Simulation summary

one Ru atom on free-standing monolayer 1H-MoS2 with one S vacancy in the top face, under 4% biaxial tensile strain by HSE06+rVV10 on r²SCAN+rVV10 geometries (remark: the same calculation in r2SCAN+rVV10 missed its lab check) → adsorption energy at the most stable site, relative to the isolated atom (positive = bound) 4.96 eV, penetration transition-state energy vs. free atom -2.72 eV, ΔE_min (ref. adatom on pristine sheet) -2.19 eV, transition-state energy for passing through the sheet, relative to an adatom on the pristine sheet 0.05 eV
one Al atom on free-standing pristine monolayer 1H-MoS2, at 2% biaxial tension by rev-vdW-DF2 on r²SCAN+rVV10 geometries (remark: the same calculation in r2SCAN+rVV10 missed its lab check) → adsorption energy at the most stable site, relative to the isolated atom (positive = bound) 1.80 eV, penetration transition-state energy vs. free atom 1.29 eV
isolated Pd atom on a suspended pristine 1H-MoTe2 monolayer by rev-vdW-DF2 on r²SCAN+rVV10 geometries (remark: the same calculation in r2SCAN+rVV10 missed its lab check) → adsorption energy at the most stable site, relative to the isolated atom (positive = bound) 2.53 eV, penetration transition-state energy vs. free atom -1.54 eV
single Li atom on suspended single-layer 1T-HfSe2 with one V_Se in the top face by rev-vdW-DF2 on r²SCAN+rVV10 geometries (remark: the same calculation in r2SCAN+rVV10 missed its lab check; a site away from the opening is lower) → adsorption energy at the most stable site, relative to the isolated atom (positive = bound) 2.43 eV, ΔE_min (ref. adatom on pristine sheet) 0.24 eV
one Mn atom on free-standing graphene with a single C vacancy by r²SCAN+rVV10 (remark: this method missed its lab check) → adsorption energy at the most stable site, relative to the isolated atom (positive = bound) 5.89 eV, penetration transition-state energy vs. free atom -3.08 eV, most favourable site energy per Mn atom relative to bulk Mn -2.43 eV, formation energy of the pass-through transition state, referenced to bulk Mn 0.38 eV, ΔE_min (ref. adatom on pristine sheet) -5.48 eV, transition-state energy for passing through the sheet, relative to an adatom on the pristine sheet -2.66 eV
Cu (space group Fm-3m), Ru-O pair (Ru on Cu's site and interstitial O), 108-site supercell by RPBE on rescaled r²SCAN geometries (remark: not checked against measurements) → Eb of the most stable configuration found (Eb > 0 for attraction) 0.031 eV
Ca adatom on freestanding h-BN monolayer with one B vacancy and 3 O substituents on its rim by r²SCAN+rVV10 (remark: this method missed its lab check) → adsorption energy at the most stable site, relative to the isolated atom (positive = bound) 0.78 eV, penetration transition-state energy vs. free atom 1.91 eV, most favourable site energy per Ca atom relative to bulk Ca 1.46 eV, formation energy of the pass-through transition state, referenced to bulk Ca 4.14 eV, ΔE_min (ref. adatom on pristine sheet) -0.58 eV, transition-state energy for passing through the sheet, relative to an adatom on the pristine sheet 2.10 eV
individual Nb atom on substrate-free graphene with an isolated C monovacancy by rev-vdW-DF2 on r²SCAN+rVV10 geometries (remark: the same calculation in r2SCAN+rVV10 missed its lab check) → adsorption energy at the most stable site, relative to the isolated atom (positive = bound) 8.48 eV, penetration transition-state energy vs. free atom -4.41 eV, ΔE_min (ref. adatom on pristine sheet) -7.01 eV, transition-state energy for passing through the sheet, relative to an adatom on the pristine sheet -2.94 eV
Al (single atom) / free-standing pristine 1L 1T-TiS2 by rev-vdW-DF2 on r²SCAN+rVV10 geometries (remark: the same calculation in r2SCAN+rVV10 missed its lab check) → adsorption energy at the most stable site, relative to the isolated atom (positive = bound) 3.26 eV, penetration transition-state energy vs. free atom -1.26 eV
one Ag atom on free-standing pristine monolayer 1T-SnS2 by r²SCAN+rVV10 (remark: this method missed its lab check) → adsorption energy at the most stable site, relative to the isolated atom (positive = bound) 1.71 eV, penetration transition-state energy vs. free atom 1.07 eV, most favourable site energy per Ag atom relative to bulk Ag 1.46 eV, formation energy of the pass-through transition state, referenced to bulk Ag 4.24 eV
one Ti atom on free-standing monolayer 1H-WSe2 with two Se vacancies, one in each face and as close as they can be by HSE06+rVV10 on r²SCAN+rVV10 geometries (remark: the same calculation in r2SCAN+rVV10 missed its lab check) → adsorption energy at the most stable site, relative to the isolated atom (positive = bound) 4.32 eV, penetration transition-state energy vs. free atom -2.05 eV, ΔE_min (ref. adatom on pristine sheet) -2.96 eV, transition-state energy for passing through the sheet, relative to an adatom on the pristine sheet -0.69 eV
single Co atom on freestanding monolayer 1H-MoSe2 with an O_Se substitutional defect in the upper face by rev-vdW-DF2 on r²SCAN+rVV10 geometries (remark: the same calculation in r2SCAN+rVV10 missed its lab check) → adsorption energy at the most stable site, relative to the isolated atom (positive = bound) 2.09 eV, penetration transition-state energy vs. free atom -0.94 eV, ΔE_min (ref. adatom on pristine sheet) 0.24 eV, transition-state energy for passing through the sheet, relative to an adatom on the pristine sheet 1.39 eV
single Zn atom on freestanding monolayer 1H-WS2 with an O_S substitutional defect in the upper face by r²SCAN+rVV10 (remark: this method missed its lab check) → adsorption energy at the most stable site, relative to the isolated atom (positive = bound) 0.31 eV, penetration transition-state energy vs. free atom 5.87 eV, most favourable site energy per Zn atom relative to bulk Zn 1.37 eV, formation energy of the pass-through transition state, referenced to bulk Zn 7.55 eV, ΔE_min (ref. adatom on pristine sheet) -0.15 eV, transition-state energy for passing through the sheet, relative to an adatom on the pristine sheet 6.04 eV
one Rh atom on free-standing pristine graphene by r²SCAN+rVV10 (remark: this method missed its lab check) → adsorption energy at the most stable site, relative to the isolated atom (positive = bound) 1.39 eV, penetration transition-state energy vs. free atom 7.07 eV, most favourable site energy per Rh atom relative to bulk Rh 4.40 eV, formation energy of the pass-through transition state, referenced to bulk Rh 12.86 eV
isolated Fe atom on a suspended pristine 1H-WSe2 monolayer by HSE06+rVV10 on r²SCAN+rVV10 geometries (remark: the same calculation in r2SCAN+rVV10 missed its lab check) → adsorption energy at the most stable site, relative to the isolated atom (positive = bound) 0.35 eV
one Cr adatom on unsupported graphene with one missing C atom, under 6% biaxial tension by r²SCAN+rVV10 (remark: this method missed its lab check) → adsorption energy at the most stable site, relative to the isolated atom (positive = bound) 7.05 eV, penetration transition-state energy vs. free atom -5.96 eV, most favourable site energy per Cr atom relative to bulk Cr -3.30 eV, formation energy of the pass-through transition state, referenced to bulk Cr -2.21 eV, ΔE_min (ref. adatom on pristine sheet) -6.25 eV, transition-state energy for passing through the sheet, relative to an adatom on the pristine sheet -5.17 eV
K/h-BN (one K atom, pristine unsupported monolayer) by rev-vdW-DF2 on r²SCAN+rVV10 geometries (remark: the same calculation in r2SCAN+rVV10 missed its lab check) → adsorption energy at the most stable site, relative to the isolated atom (positive = bound) 0.22 eV, penetration transition-state energy vs. free atom 10.60 eV
one Rh atom on free-standing monolayer 1H-MoS2 with Nb in place of one Mo by HSE06+rVV10 on r²SCAN+rVV10 geometries (remark: the same calculation in r2SCAN+rVV10 missed its lab check) → adsorption energy at the most stable site, relative to the isolated atom (positive = bound) 3.77 eV, penetration transition-state energy vs. free atom 0.23 eV, ΔE_min (ref. adatom on pristine sheet) -1.13 eV, transition-state energy for passing through the sheet, relative to an adatom on the pristine sheet 2.88 eV
Sb adatom on free-standing 1L 1H-TaS2 with one V_Ta point defect by RPBE on rev-vdW-DF2 geometries (remark: the same calculation in r2SCAN+rVV10 missed its lab check) → adsorption energy at the most stable site, relative to the isolated atom (positive = bound) 3.66 eV, penetration transition-state energy vs. free atom -2.46 eV, ΔE_min (ref. adatom on pristine sheet) -2.09 eV, transition-state energy for passing through the sheet, relative to an adatom on the pristine sheet -0.90 eV
lone zinc adatom on suspended monolayer graphene with a single C vacancy whose 3 bordering atoms are all nitrogen substitutionals by RPBE on r²SCAN+rVV10 geometries (remark: the same calculation in r2SCAN+rVV10 missed its lab check) → adsorption energy at the most stable site, relative to the isolated atom (positive = bound) 1.00 eV, penetration transition-state energy vs. free atom 0.61 eV, ΔE_min (ref. adatom on pristine sheet) -1.10 eV, transition-state energy for passing through the sheet, relative to an adatom on the pristine sheet 0.52 eV
Ru (space group P63/mmc), Al_Ru-H_i pair, cell with 96 lattice sites, defect–defect distance 4.28 Å, 1 bridging host atom, H 6-fold coordinated to Ru by RPBE on rescaled r²SCAN geometries (remark: not checked against measurements) → binding energy Eb (positive values indicate an attractive interaction) -0.004 eV
isolated Pd atom on a suspended pristine 1H-MoS2 monolayer by HSE06+rVV10 on r²SCAN+rVV10 geometries (remark: the same calculation in r2SCAN+rVV10 missed its lab check) → adsorption energy at the most stable site, relative to the isolated atom (positive = bound) 2.15 eV
one Sn atom on free-standing nanoporous graphene with a pore made by removing one carbon hexagon, its 6 rim atoms replaced by N by rev-vdW-DF2 on r²SCAN+rVV10 geometries (remark: the same calculation in r2SCAN+rVV10 missed its lab check) → adsorption energy at the most stable site, relative to the isolated atom (positive = bound) 4.74 eV, ΔE_min (ref. adatom on pristine sheet) -4.27 eV
Cr adatom on free-standing 1L 1H-MoS2 with one V_Mo point defect by r²SCAN+rVV10 (remark: this method missed its lab check) → adsorption energy at the most stable site, relative to the isolated atom (positive = bound) 10.17 eV, most favourable site energy per Cr atom relative to bulk Cr -6.42 eV, ΔE_min (ref. adatom on pristine sheet) -8.80 eV
one In atom on a defect-free, freestanding hexagonal SiO2 bilayer by rev-vdW-DF2 on r²SCAN+rVV10 geometries (remark: the same calculation in r2SCAN+rVV10 missed its lab check) → adsorption energy at the most stable site, relative to the isolated atom (positive = bound) 0.21 eV, penetration transition-state energy vs. free atom 1.30 eV
individual Sr atom on substrate-free graphene with an isolated C monovacancy by rev-vdW-DF2 on r²SCAN+rVV10 geometries (remark: the same calculation in r2SCAN+rVV10 missed its lab check) → adsorption energy at the most stable site, relative to the isolated atom (positive = bound) 3.39 eV, penetration transition-state energy vs. free atom 3.67 eV, ΔE_min (ref. adatom on pristine sheet) -2.46 eV, transition-state energy for passing through the sheet, relative to an adatom on the pristine sheet 4.60 eV
one Ag atom on free-standing monolayer h-BN with a single B vacancy by rev-vdW-DF2 on r²SCAN+rVV10 geometries (remark: the same calculation in r2SCAN+rVV10 missed its lab check) → adsorption energy at the most stable site, relative to the isolated atom (positive = bound) 3.71 eV, penetration transition-state energy vs. free atom -2.55 eV, ΔE_min (ref. adatom on pristine sheet) -3.54 eV, transition-state energy for passing through the sheet, relative to an adatom on the pristine sheet -2.37 eV
isolated Hf atom on a suspended pristine 1H-NbS2 monolayer by r²SCAN+rVV10 on rev-vdW-DF2 geometries (remark: this method missed its lab check; noisy, as this method makes the sheet falsely magnetic) → adsorption energy at the most stable site, relative to the isolated atom (positive = bound) 7.52 eV, penetration transition-state energy vs. free atom -4.24 eV
one Cd atom on free-standing graphene with a single C vacancy by rev-vdW-DF2 on r²SCAN+rVV10 geometries (remark: the same calculation in r2SCAN+rVV10 missed its lab check) → adsorption energy at the most stable site, relative to the isolated atom (positive = bound) 0.37 eV, penetration transition-state energy vs. free atom 3.89 eV, ΔE_min (ref. adatom on pristine sheet) -0.23 eV, transition-state energy for passing through the sheet, relative to an adatom on the pristine sheet 4.03 eV
In adatom on a free-standing 1T-PtSe2 monolayer with a nearest-neighbour Se divacancy across the layer, one vacancy in the top and one in the bottom face by r²SCAN+rVV10 (remark: this method missed its lab check; may not be converged) → adsorption energy at the most stable site, relative to the isolated atom (positive = bound) 3.49 eV, penetration transition-state energy vs. free atom -2.54 eV, most favourable site energy per In atom relative to bulk In -0.85 eV, formation energy of the pass-through transition state, referenced to bulk In 0.11 eV, ΔE_min (ref. adatom on pristine sheet) -1.77 eV, transition-state energy for passing through the sheet, relative to an adatom on the pristine sheet -0.81 eV
Ru adatom on a free-standing 1T-SnS2 monolayer with a nearest-neighbour S divacancy across the layer, one vacancy in the top and one in the bottom face by RPBE on r²SCAN+rVV10 geometries (remark: the same calculation in r2SCAN+rVV10 missed its lab check) → adsorption energy at the most stable site, relative to the isolated atom (positive = bound) 5.31 eV, penetration transition-state energy vs. free atom -3.90 eV, ΔE_min (ref. adatom on pristine sheet) -0.87 eV, transition-state energy for passing through the sheet, relative to an adatom on the pristine sheet 0.54 eV
single Ir atom on suspended 1H-MoS2 monolayer with a 21.8° 5-7 tilt grain boundary having S-S bonds by r²SCAN+rVV10 (remark: this method missed its lab check) → adsorption energy at the most stable site, relative to the isolated atom (positive = bound) 7.83 eV, most favourable site energy per Ir atom relative to bulk Ir -0.24 eV, ΔE_min (ref. adatom on pristine sheet) -4.63 eV